Simulation summary

Si–N bond cleavage by aqueous HF2⁻ in the silicon nitride cluster model Si(NH2)3-NH2, 1 further explicit water, etchant at 1 mol/L, associative path | r2SCAN-D4/SMD//B3LYP-D4 (remark: this method missed its lab check; with so few waters the barrier may be far off; ωB97M-V's Si-N barriers are far below those from measured etch rates) | Gibbs energy barrier at 25 °C (largest rise from the reactants or any minimum reached first): 51.6 kJ/mol | log10 of the Eyring rate per bond in s⁻¹ (25 °C, 1 mol/L of etchant): 3.7